First-principles data

Within GGA-PBEsol, tetragonal TaTlK$_{2}$Se$_{4}$ [I$\bar{4}$2m] is found to have a volume of 31 Å³/atom.